Simulation summary

| crystal | symmetry | functional | result |
|---|---|---|---|
| Cu14ZnSi | Amm2 | r²SCAN | mean Bader basin volume (Cu) 11.5 Å³; mean Bader basin volume (Zn) 11.2 Å³; mean Bader basin volume (Si) 13.5 Å³ |
| Ba4Sm4Zn3PtO15 | P63mc | r²SCAN | mean Bader basin volume (Ba) 22.7 Å³; mean Bader basin volume (Sm) 15.0 Å³; mean Bader basin volume (Zn) 10.6 Å³; mean Bader basin volume (Pt) 11.6 Å³; mean Bader basin volume (O) 13.5 Å³ |
| MgAg7In4 | P-1 | r²SCAN | mean Bader basin volume (Mg) 7.1 Å³; mean Bader basin volume (Ag) 21.0 Å³; mean Bader basin volume (In) 21.6 Å³ |
| monoclinic La2Cu2O5 | C2/m | r2SCAN+U | mean Bader basin volume (La) 17.8 Å³; mean Bader basin volume (Cu) 12.3 Å³; mean Bader basin volume (O) 13.3 Å³ |
| orthorhombic SrAgSn | Imm2 | r²SCAN | mean Bader basin volume (Sr) 20.1 Å³; mean Bader basin volume (Ag) 28.1 Å³; mean Bader basin volume (Sn) 33.6 Å³ |
| La5IrIn2 | Pbam | r²SCAN | mean Bader basin volume (La) 27.6 Å³; mean Bader basin volume (Ir) 37.3 Å³; mean Bader basin volume (In) 41.9 Å³ |
| dysprosium gallium garnet (Dy3Ga5O12) | - | r²SCAN | mean Bader basin volume (Dy) 12.9 Å³; mean Bader basin volume (Ga) 8.0 Å³; mean Bader basin volume (O) 12.7 Å³ |
| monoclinic Sr2Pd3Ga2 | C2/m | r²SCAN | mean Bader basin volume (Sr) 20.1 Å³; mean Bader basin volume (Pd) 24.7 Å³; mean Bader basin volume (Ga) 19.6 Å³ |
| monoclinic Sr4P2O | P2_1/m | r2SCAN+rVV10 | mean Bader basin volume (Sr) 21.8 Å³; mean Bader basin volume (P) 46.5 Å³; mean Bader basin volume (O) 17.2 Å³ |
| monoclinic La3BiPO | P2_1/m | r2SCAN+rVV10 | mean Bader basin volume (La) 25.5 Å³; mean Bader basin volume (Bi) 52.5 Å³; mean Bader basin volume (P) 34.9 Å³; mean Bader basin volume (O) 14.1 Å³ |
| orthorhombic Ba2MnHfSe5 | Cmc2_1 | r2SCAN+rVV10 | mean Bader basin volume (Ba) 26.6 Å³; mean Bader basin volume (Mn) 14.7 Å³; mean Bader basin volume (Hf) 13.8 Å³; mean Bader basin volume (Se) 34.0 Å³ |
| La5AuGa2 | I4/mcm | r²SCAN | mean Bader basin volume (La) 28.4 Å³; mean Bader basin volume (Au) 38.3 Å³; mean Bader basin volume (Ga) 29.5 Å³ |
| 12R-K2LiAlF6 | - | r²SCAN | mean Bader basin volume (K) 17.4 Å³; mean Bader basin volume (Li) 2.9 Å³; mean Bader basin volume (Al) 3.0 Å³; mean Bader basin volume (F) 13.8 Å³ |
| monoclinic Sn3IrS8 | C2/m | r2SCAN+rVV10 | mean Bader basin volume (Sn) 15.0 Å³; mean Bader basin volume (Ir) 15.4 Å³; mean Bader basin volume (S) 24.1 Å³ |
| Pd3PtAu6 | P21/m | r²SCAN | mean Bader basin volume (Pd) 15.1 Å³; mean Bader basin volume (Pt) 16.9 Å³; mean Bader basin volume (Au) 17.0 Å³ |
| rhombohedral CaZn9In2 | R-3m | r²SCAN | mean Bader basin volume (Ca) 14.0 Å³; mean Bader basin volume (Zn) 16.4 Å³; mean Bader basin volume (In) 22.7 Å³ |
| tetragonal Sr2Rh4InGa3 | P-4m2 | r²SCAN | mean Bader basin volume (Sr) 18.0 Å³; mean Bader basin volume (Rh) 23.2 Å³; mean Bader basin volume (In) 19.8 Å³; mean Bader basin volume (Ga) 16.4 Å³ |
| La2Fe3IrGe4 | P-4m2 | r²SCAN | mean Bader basin volume (La) 21.3 Å³; mean Bader basin volume (Fe) 13.8 Å³; mean Bader basin volume (Ir) 22.4 Å³; mean Bader basin volume (Ge) 19.6 Å³ |
| CsLi2CeBr6 | R-3 | r2SCAN+U | mean Bader basin volume (Cs) 39.4 Å³; mean Bader basin volume (Li) 4.1 Å³; mean Bader basin volume (Ce) 20.9 Å³; mean Bader basin volume (Br) 41.5 Å³ |
| tetragonal CsOsIrP2 | I-4m2 | r²SCAN | mean Bader basin volume (Cs) 33.9 Å³; mean Bader basin volume (Os) 19.1 Å³; mean Bader basin volume (Ir) 19.9 Å³; mean Bader basin volume (P) 20.6 Å³ |
| orthorhombic SrPtO3 | Pnma | r²SCAN | mean Bader basin volume (Sr) 15.0 Å³; mean Bader basin volume (Pt) 12.6 Å³; mean Bader basin volume (O) 11.7 Å³ |
| BaCoGe | P4/nmm | r2SCAN+rVV10 | mean Bader basin volume (Ba) 41.1 Å³; mean Bader basin volume (Co) 14.5 Å³; mean Bader basin volume (Ge) 27.6 Å³ |
| cubic Au3TiTe4 | P-43m | r2SCAN+rVV10 | mean Bader basin volume (Au) 26.9 Å³; mean Bader basin volume (Ti) 11.6 Å³; mean Bader basin volume (Te) 34.7 Å³ |
| rhombohedral In6SnBr8 | R-3 | r2SCAN+rVV10 | mean Bader basin volume (In) 31.2 Å³; mean Bader basin volume (Sn) 22.2 Å³; mean Bader basin volume (Br) 37.4 Å³ |
| monoclinic SrY4Se5 | C2/m | r2SCAN+rVV10 | mean Bader basin volume (Sr) 18.0 Å³; mean Bader basin volume (Y) 16.4 Å³; mean Bader basin volume (Se) 32.7 Å³ |
| rhombohedral Y2(SeO4)3 | R-3c | r²SCAN | mean Bader basin volume (Y) 12.7 Å³; mean Bader basin volume (Se) 8.3 Å³; mean Bader basin volume (O) 18.6 Å³ |
| monoclinic Ce4Ni6Al23 | C2/m | r²SCAN | mean Bader basin volume (Ce) 20.9 Å³; mean Bader basin volume (Ni) 27.5 Å³; mean Bader basin volume (Al) 13.1 Å³ |
| orthorhombic Fe5Rh | Cmmm | r²SCAN | mean Bader basin volume (Fe) 11.5 Å³; mean Bader basin volume (Rh) 16.5 Å³ |
| tetragonal Y5Cu2Ga | I4/mcm | r²SCAN | mean Bader basin volume (Y) 19.7 Å³; mean Bader basin volume (Cu) 28.4 Å³; mean Bader basin volume (Ga) 38.7 Å³ |
| orthorhombic Sc3ZrSn2 | Cmmm | r²SCAN | mean Bader basin volume (Sc) 13.8 Å³; mean Bader basin volume (Zr) 24.5 Å³; mean Bader basin volume (Sn) 35.8 Å³ |
| monoclinic Sr2YHfAs4 | P2/m | r2SCAN+rVV10 | mean Bader basin volume (Sr) 19.2 Å³; mean Bader basin volume (Y) 15.5 Å³; mean Bader basin volume (Hf) 14.9 Å³; mean Bader basin volume (As) 34.5 Å³ |
| Cs3Bi | Fm-3m | r2SCAN+rVV10 | mean Bader basin volume (Cs) 41.4 Å³; mean Bader basin volume (Bi) 71.6 Å³ |